Simulation summary

We ran r²SCAN on Si diffusion along the Σ11 (332)[1-10] symmetric tilt grain boundary in bcc Mo (remark: this method missed its lab check) and found that its excess energy of Si on a substitutional site over the most favorable Si configuration there is 0.00 eV, its energy of the Si–vacancy pair on the Mo lattice sites above the Si ground-state configuration there is 1.26 eV and its relative energy of the Si interstitial or interstitialcy, referenced to the most stable Si state there is 0.66 eV.